Simulation summary

HSEsol gives K5Pb3CuI12 (Pm) a theoretical energy band gap of 3.60 eV.
hybrid DFT (HSE06) gives K4Na14Ba9O18 (P-3m1) a theoretical energy band gap of 3.83 eV.
hybrid DFT (HSE06) predicts that triclinic Sn4TiO10 (P-1) has a theoretical energy band gap of 3.70 eV.
hybrid DFT (HSE06) predicts that trigonal Zn2Pd2Mg (P-3m1) has a theoretical energy band gap of 0.00 eV.